Calculated properties

Co2RhTa in P4/mmm, #123 (+1.5% (100) biaxial strain) was studied in PET-OMat-S (machine-learned potential), where its lowest Γ-point phonon frequency excluding acoustic modes (imaginary reported as negative) equals 123.0 cm⁻¹.
Within DFT-PBE, Cd3Mg4S4Se3 in R3m is found to have an electron effective mass of 0.17 m₀.
Mn2IrCu in C2/m (on the lattice of Mn2IrPd) was studied in DFT-PBE, where its largest atomic spin magnetic moment equals 3.122 μB.
Within HSE06@PBE, thortveitite-type In2O7Si2 (-3% (100) biaxial strain) is found to have a calculated E_gap of 4.9 eV.